DFT (r2SCAN) predicts that NbSi (P212121) has an avg. Im ε_inter for λ from 800 to 2500 nm of 41.
DFT (r2SCAN) gives Ti₂PdPtCu₂Ga₂ (P-4m2, No. 115) an avg. Im ε_inter for λ from 800 to 2500 nm of 27.